DFT results

formula, space group, case, method, remark, result
TaWMo6, P4/mmm, "neutral Mo vacancy (site 1 of 3), 32-atom cell, from the pure elements", HSE06 hybrid DFT, doubtful: it includes the strain energy of another functional's geometry, formation energy 4.86 eV
GaCu₂LaGe, P4/nmm, "(100) surface plane, 6.3 Å slab", HSE06 hybrid DFT, doubtful, density of states within about 0.2 eV of the Fermi level 0.425 states/eV per atom
D022 NbAl3, I4/mmm, "Ge substituting for Al (site 2 of 2), 1 in 27", GGA-PBEsol, -, density of states within about 0.4 eV of the Fermi level 0.186 states/eV per atom
mu-phase Ni₇Ta₆, -, -, r2SCAN meta-GGA, -, volume 13.6 Å³/atom
Y₂Mg₃Si₃N₈, Pm, "Sn_Si (site 2 of 2), 1 out of 6", r2SCAN meta-GGA, -, substitution energy 3.70 eV
Au4InSb, P2/c, "Ni substituting for Au (site 1 of 2), 1 in 16", HSE06 hybrid DFT, -, density of states within about 0.4 eV of the Fermi level 0.288 states/eV per atom
Ga₂LaGe₂, P-3m1, "(11-20) surface plane, 6.6 Å slab", PET-OMat-S (machine-learned potential), -, surface energy 0.69 J/m2
thallium hexachloroplatinate (Tl₂PtCl₆), Fm-3m, "(111) surface plane, 11.2 Å slab", r2SCAN meta-GGA, -, ionization potential 7.04 eV